compound	symmetry	functional	result
Ti3BiH	Pm-3m	r²SCAN	Ti 3d contribution to N(EF) in states per eV per Ti atom 0.96; Bi 6s contribution to N(EF) in states per eV per Bi atom 0.005; Bi 6p contribution to N(EF) in states per eV per Bi atom 0.037; H 1s contribution to N(EF) in states per eV per H atom 0.003
titanium silicide (Ti3Si4)	Cmcm, No. 63	r²SCAN	Ti 3d contribution to N(EF) in states per eV per Ti atom 0.91; Si 3p contribution to N(EF) in states per eV per Si atom 0.088
Sc4PdAg2Ga	R-3m	r²SCAN	Sc 3d contribution to N(EF) in states per eV per Sc atom 0.97; Pd 4d contribution to N(EF) in states per eV per Pd atom 0.15; Ag 4d contribution to N(EF) in states per eV per Ag atom 0.085; Ga 4s contribution to N(EF) in states per eV per Ga atom 0.017; Ga 4p contribution to N(EF) in states per eV per Ga atom 0.39
La8P3NTe4	R-3m, No. 166	r2SCAN+rVV10	La 5d contribution to N(EF) in states per eV per La atom 0.62; La 4f contribution to N(EF) in states per eV per La atom 0.077; P 3p contribution to N(EF) in states per eV per P atom 0.054; N 2p contribution to N(EF) in states per eV per N atom 0.037; Te 5s contribution to N(EF) in states per eV per Te atom 0.002; Te 5p contribution to N(EF) in states per eV per Te atom 0.069
La-Cu-Ga-Sn compound La2Cu4Ga3Sn	P-4m2, No. 115	r²SCAN	Sn 5p contribution to N(EF) in states per eV per Sn atom 0.27
BaY3(BO3)4	R32, No. 155	r²SCAN	Ba 5d contribution to N(EF) in states per eV per Ba atom 0.074; Y 4d contribution to N(EF) in states per eV per Y atom 0.072; B 2p contribution to N(EF) in states per eV per B atom 0.007; O 2p contribution to N(EF) in states per eV per O atom 0.72
HfTaNb14	Cmmm	r²SCAN	Hf 5d contribution to N(EF) in states per eV per Hf atom 1.20; Ta 5d contribution to N(EF) in states per eV per Ta atom 1.12; Nb 4d contribution to N(EF) in states per eV per Nb atom 1.19
Zr-Zn compound Zr2Zn	Cmcm, No. 63	r²SCAN	Zr 4d contribution to N(EF) in states per eV per Zr atom 0.87; Zn 3d contribution to N(EF) in states per eV per Zn atom 0.015